HfWN₂ (P6̄m2), +2.4% biaxial strain in the (0001) plane | PBE | density of states within about 0.2 eV of the Fermi level 0.392 states/eV per atom | mean Fermi velocity 2.985 10⁵ m/s | energy relative to the unstrained cell 20.36 meV/atom | mean in-plane stress, positive in tension 11.73 GPa
molybdenum mononitride (I4/mmm) | optB88-vdW | density of states within about 0.2 eV of the Fermi level 0.489 states/eV per atom | energy relative to the P63mc structure 271.5 meV/atom
tin tetrahydride (Cmcm) | RPBE (remark: doubtful: it includes the strain energy of another functional's geometry) | formation energy 0.27 eV per atom
KHgCl₃ (Pm3̄m), at 1 GPa | LDA | density of states within about 0.2 eV of the Fermi level 0.082 states/eV per atom
NaCaNi₂F₇ (Imma) | r2SCAN | magnetic moment 0.00 μB per atom
Co₄HfZrNi₄ (Cmmm) | r2SCAN (remark: doubtful: it includes the strain energy of another functional's geometry) | formation energy -0.08 eV per atom
MgCoO₃ (Pm3̄m) | PET-OMat-S (machine-learned potential) | elastic constant C11 88.36 GPa | elastic constant C12 132.3 GPa | elastic constant C44 54.38 GPa
VSnSe₄, two-dimensional structure, +0.8% biaxial strain in its plane | PBEsol | work function 5.47 eV